DFT results

| Crystal | Symmetry | System | Method | Result |
|---|---|---|---|---|
| ordered PdTe$_{1.5}$S$_{0.5}$ | P$\bar{3}$m1, No. 164 | - | r2SCAN+rVV10 | volume 23 Å³/atom |
| Ba$_{2}$O$_{7}$SrTi$_{2}$ | P4/nmm, No. 129 | (001) surface | r2SCAN | semilocal electron affinity 0.97 eV; semilocal ionisation energy 3.25 eV |
| Ca3MgZrO6 | R-3c | - | r2SCAN | formation energy -3.2 eV/atom |
| Rb6Fe6SnSi17O48 | P1 | - | r2SCAN+U | volume 15 Å³/atom |